Sc3ZnN [Imma] was studied in r2SCAN, where its electron occupation of the 3d subshell per scandium atom equals 1.9, its occupied Sc 3d band center relative to the Fermi level equals -1.90 eV, its electron occupation of the 3d subshell per zinc atom equals 9.9, its occupied Zn 3d band center relative to the Fermi level equals -6.88 eV, its electron occupation of the 2p subshell per nitrogen atom equals 4.3 and its occupied N 2p band center relative to the Fermi level equals -4.30 eV. HfTiP₂ [P6̄m2, no. 187] was studied in r2SCAN, where its ε1 at 633 nm equals -1.3 and its imaginary permittivity ε″ at 633 nm equals 19. Cs₂TlYCl₆ [P2₁/c, no. 14] was studied in r²SCAN+rVV10, where its energy above hull (E_hull) equals 16 meV per atom, its E_coh equals 3.93 eV/atom, its crystal density equals 3.71 g/cm³ and its DFT+SOC formation energy equals -2.296 eV/atom. Within r2SCAN, NpZn3As3 [R-3] is found to have an energy above hull (E_hull) of 0.0 meV per atom, an E_coh of 3.09 eV/atom, a crystal density of 7.13 g/cm³ and a DFT+SOC formation energy of -0.573 eV/atom.